Formula; Symmetry; Functional; Colour parameter L*; a*; CIELAB b* (+ yellow, − blue); CIELAB chroma C*
Dy3InN; Pm-3m; r2SCAN; 80; -1; 6; 6
NaPb2Pt; Cmcm; r2SCAN; 77; 1; 2; 2
InNiSe3Ta; P2_1/m; r2SCAN; 70; -3; -1; 3
platinum ditelluride; Pnma; r2SCAN+rVV10; 82; -1; 1; 2
BaCa2La; R3m; r2SCAN; 81; 1; -1; 2
CTaTi3; C2/m; r2SCAN; 76; 1; 3; 3
AsNb2; Pnma; r2SCAN; 79; 1; 3; 3
Mg2HfZr; P4mm; r2SCAN; 83; 0.00; 1; 1
AuCa2Pt; P2_1/m; r2SCAN; 74; -4; 5; 6
As3SeSn4; Cmmm; r2SCAN+rVV10; 87; -2; 1; 3
LuPd2Sn; Fm-3m; r2SCAN; 81; -7; 25; 26
Au2Ca3; R-3; r2SCAN; 87; -1; 5; 5
Zr2PdH2; I4/mmm; r2SCAN; 70; 8; 9; 12
La3P4Ru4; Immm; r2SCAN; 76; -3; 3; 4
Bi2Pt3; Ibam; r2SCAN; 79; 2; 2; 3
AlNZr6; R-3; r2SCAN; 77; 2; 2; 2